| Compound | Space group | System | Theory | Remark | Result |
|---|---|---|---|---|---|
| NaCd<sub>2</sub>GaO<sub>4</sub> (sodium cadmium gallium oxide) | I-42m | - | r²SCAN+rVV10 | doubtful: it relaxed to a cell whose proportions differ from the given one's by over 8% | energy of formation -1.6 eV/atom |
| Bi2Sb2SSeTe4 | No. 8 | [001] axis strained uniaxially by -1% | r²SCAN+D3(BJ) | - | longest distance from S to its first shell of neighbours 2.822 Å; mean transverse strain 0.338 % |
| Hf-Ta-Nb compound HfTaNb | Imma | - | r²SCAN+SOC | - | volume 20 Å³/atom |
| Mo3Rh | Pm-3n | - | PBEsol | - | volume 15 Å³/atom |
| LaNaOSe | P4/nmm | - | HSE06 | - | volume 21 Å³/atom |
| SnZnS2 | R3m | +1.5% biaxial strain in the (0001) plane, other dimensions held | rev-vdW-DF2 | - | energy relative to the unstrained cell 3.778 meV/atom; mean in-plane stress, positive in tension 1.626 GPa |
| Ba<sub>5</sub>SrO<sub>2</sub>Se<sub>4</sub> | C2/m | - | SevenNet-l3i5 (machine-learned potential) | - | shear modulus (Hill average) 17.18 GPa; Young's modulus (Hill average) 44.27 GPa; Poisson's ratio (Hill average) 0.288; longitudinal speed of sound in a polycrystal 3.442 km/s; transverse speed of sound in a polycrystal 1.878 km/s; elastic Debye temperature 196.7 K |
| InGa<sub>2</sub>Al<sub>3</sub>Sb<sub>6</sub> (indium gallium aluminum antimonide) | P3m1 | - | PET-OMat-S (machine-learned potential) | - | shear modulus (Hill average) 24.59 GPa; Young's modulus (Hill average) 61.95 GPa; elastic constant C11 77.18 GPa; elastic constant C12 28.98 GPa; elastic constant C13 20.54 GPa; elastic constant C33 92.65 GPa |
| TiCuZnAl | Pmmm | on the lattice of TiAuZnAl | LDA | - | lowest optical phonon at the zone centre (negative if imaginary) 120.4 cm⁻¹ |
| Cs<sub>2</sub>Rb<sub>2</sub>AuBr<sub>3</sub> (cesium rubidium gold bromide) | Cmmm | - | PBEsol | - | volume 43 Å³/atom |
| Sr4Ag | Pm-3m | - | vdW-DF2 | - | energy of formation -0.2 eV/atom |
| CuGe<sub>2</sub>Sb<sub>3</sub> | Imm2 | - | PET-MAD-S 1.6 (machine-learned potential) | - | shear modulus (Hill average) 20.13 GPa; Young's modulus (Hill average) 53.18 GPa; Poisson's ratio (Hill average) 0.321; longitudinal speed of sound in a polycrystal 3.660 km/s; transverse speed of sound in a polycrystal 1.879 km/s; elastic Debye temperature 206.7 K |
| Ta-Mo-Ir compound TaMoIr<sub>10</sub> | C2/m | - | HSE06 | - | volume 14 Å³/atom |
| PtFe2Ni | R-3m | - | HSE06 | - | energy of formation -0.2 eV/atom |
| Pb<sub>3</sub>CdS<sub>4</sub> (lead cadmium sulfide) | R-3m | - | HSE06 | - | density 7.195 g/cm³; mean distance to the nearest neighbour 2.896 Å; lattice constant a 4.128 Å; lattice constant c 40.45 Å; mean distance from the Cd site to its 6 nearest neighbours 2.787 Å |
| Nb-Os-Rh compound NbOsRh<sub>2</sub> | C2/m | - | vdW-DF | - | density of states within about 0.4 eV of the Fermi level 0.727 states/eV per atom |